Computed values

TiCl4 adsorbed on Al-terminated Al3Ti(110)
functional: rev-vdW-DF2
remark: this method missed its lab check on binding energies
ΔG_ads (harmonic approximation, 200 °C, 10 Pa): -1.00 eV
ΔG_ads (harmonic approximation, 300 °C, 10 Pa): -0.73 eV
ΔG_ads (harmonic approximation, 400 °C, 10 Pa): -0.47 eV

clean Si-Co-Si trilayer-terminated CoSi2(111), surface Si atom (bonded to 3 Co and 3 Si, and to Cl of the adsorbate; level with the adsorbate-free surface's top heavy atom; one of 2 alike) beside intact adsorbed AlCl3, coverage = 0.91/nm2
functional: RPBE ΔSCF on r²SCAN+rVV10 geometries
remark: its lab check passed, but had no case like this
Si 2p3/2 BE (vs. EF, one-point calibration to experiment): 99.63 eV
EB(Si 2p3/2) − EB(substrate Si 2p3/2): 0.13 eV

reaction Ru(cod)(CO)* → Ru(CO)* + cod* on Ru(0001), cod: 1,5-cyclooctadiene
functional: RPBE//rev-vdW-DF2
remark: the barrier may be too low, as DFT didn't follow the whole path; DFT didn't follow the whole path
ETS − EIS, with the adsorbed reactant as initial state: 2.04 eV

MoBr3(ads) → MoBr2(ads) + Br(ads) on Si-terminated Mo3Si(110)
functional: optB88-vdW//rev-vdW-DF2
remark: this method puts whole depositions too far uphill
reaction energy E_rxn, non-interacting separate adsorbates: 0.02 eV

monoclinic hafnium oxide, La(Hf) defect
functional: DFT-r2SCAN
number of unpaired electrons (q = +1): 0.0
number of unpaired electrons (q = 0): 1
number of unpaired electrons (q = -1): 0.0

gaseous C2F5Br, name: bromopentafluoroethane
functional: binary-encounter-Bethe (BEB) theory on Hartree-Fock orbitals with an ωB97M-V threshold
remark: not checked against measurements
total ionisation cross section σ_ion for 12 eV electrons: 0.0688 Å²
total ionisation cross section σ_ion for 15 eV electrons: 0.759 Å²
total ionisation cross section σ_ion for 20 eV electrons: 2.00 Å²
total ionisation cross section σ_ion for 30 eV electrons: 5.03 Å²
total ionisation cross section σ_ion for 50 eV electrons: 8.54 Å²
total ionisation cross section σ_ion for 70 eV electrons: 9.96 Å²

clean (111) facet of Cu, reaction Hf(NMe2)4 → C8H23HfN4* + H* (by C-H scission; Hf(NMe2)4 = tetrakis(dimethylamido)hafnium) at a full inhibitor layer of 2,2,6,6-tetramethyl-3,5-heptanedione (enol) (bound by Hthd → C11H19O2* + ½ H2; 1.3 per nm²), surface cell area 1.48 nm², p = 10 Pa
functional: transition-state theory on rev-vdW-DF2//r²SCAN+rVV10
remark: not checked against measurements; the inhibitors move aside, over an unknown barrier; with estimated vibrations
log k (base 10, k in s⁻¹) for the surface reaction from the adsorbed state at 250 °C: -0.5

surface reaction CCC_ads → C2_ads + C_ads at the Al/Ni-terminated (110) surface of NiAl
functional: rev-vdW-DF2
C–C distance at the transition state (breaking bond): 1.97 Å
absolute value of the transition-state imaginary frequency, frozen slab: 358 cm-1
net adsorbate charge at the transition state from Bader analysis: -2.98 e
zero-point energy correction to the forward activation energy: -0.05 eV